First-principles data

Ru-Pt compound Ru<sub>6</sub>Pt (space group R-3m)
functional: PBEsol
N(E) within ~0.2 eV of E<sub>F</sub>: 1.088 states/eV per atom

Sc-Ti-In compound ScTi<sub>3</sub>In<sub>3</sub> (space group P6<sub>3</sub>/m), (0001) facet, 7.0 Å thin film
functional: HISS
N(E) within ~0.2 eV of E<sub>F</sub>: 0.740 states/eV per atom

Co3Ga2 (space group P4/mmm), (110) surface, 4.0 Å film
functional: r²SCAN
N(E) within ~0.2 eV of E<sub>F</sub>: 0.380 states/eV per atom
spin polarization around the Fermi energy: -16.99 %
maximum local spin moment: 2.058 μ_B

niobium selenide Nb<sub>3</sub>Se<sub>2</sub> (space group I4/mmm), two-dimensional crystal, layer number N = 1
functional: TM
N(E) within ~0.2 eV of E<sub>F</sub>: 0.378 states/eV per atom

yttrium rhodium silicide Y<sub>2</sub>RhSi<sub>2</sub> (space group C2/m), (010) facet, 6.3 Å thin film
functional: HSE06
N(E) within ~0.2 eV of E<sub>F</sub>: 0.566 states/eV per atom

tantalum molybdenum nitride TaMoN<sub>2</sub> (space group P-3m1), (11-20) facet, 5.7 Å thin film
functional: PBEsol
N(E) within ~0.2 eV of E<sub>F</sub>: 0.512 states/eV per atom

CeCu2Si2(100) (space group I4/mmm, #139), 6.0 Å film
functional: PBEsol
N(E) within ~0.2 eV of E<sub>F</sub>: 2.133 states/eV per atom

Ta-W compound TaW<sub>6</sub> (space group R-3)
functional: HSE06
N(E) within ~0.2 eV of E<sub>F</sub>: 0.291 states/eV per atom

Sc-Co-Pd compound Sc<sub>3</sub>Co<sub>2</sub>Pd (space group P4/mmm)
functional: BEEF-vdW
N(E) within ~0.2 eV of E<sub>F</sub>: 0.421 states/eV per atom
spin polarization around the Fermi energy: 38.52 %
maximum local spin moment: 0.846 μ_B

niobium iridium sulfide Nb<sub>2</sub>IrS<sub>6</sub> (space group C2/m)
functional: rMS-RPBEl
N(E) within ~0.2 eV of E<sub>F</sub>: 0.155 states/eV per atom

Au-Ag-In compound Au<sub>2</sub>AgIn (space group I-4m2), (100) facet, 8.2 Å thin film
functional: HSE06
remark: doubtful
N(E) within ~0.2 eV of E<sub>F</sub>: 0.314 states/eV per atom

MnRh2Ga (space group Fm-3m), (110) surface, 6.3 Å film
functional: HSE06
N(E) within ~0.2 eV of E<sub>F</sub>: 0.317 states/eV per atom
maximum local spin moment: 4.406 μ_B